## Hf3TaRh4 (Cm)
PBEsol results
E_form: -0.72 eV atom⁻¹

## Mg3CdHg2S6 (C2/m)
PBEsol+D3(BJ) results
theoretical band gap: 1.52 eV